1. cubic cadmium telluride (CdTe) in F-43m, cubic, O substituting for Te at an undissociated screw dislocation, Burgers vector 1/2⟨110⟩, line along ⟨110⟩, core structure: shuffle set, in the middle of a six-membered ring, one defect per 18.5 Å of line: r2SCAN distance between O and its closest neighboring atom at the core, charge 0 2.11 Å, Löwdin Q(O), core site, charge state 0 -1.24 e, distance r from the core center, most stable site, charge state 0 2.3 Å, excess Voronoi cell volume in the defect-free core at its preferred segregation site (charge state 0) -1.4 %